Si(100)-(2×1):H surface (one H per dimer atom) after substitution of F for H at 3.4 sites/nm², recoil ejection of SiF from the surface, kick along the outward normal to the group SiF as a whole, which has 3 Si-Si bonds to the surface and whose Si lies 1.51 Å below the highest atom, 1.18 nm² cell at 0 K
functional: r²SCAN+rVV10 on r²SCAN geometries
remark: the same calculation in r2SCAN missed its lab check on differences between elements' cohesive energies
frozen-atom removal energy (to take neutral SiF far away with every atom frozen): 6.57 eV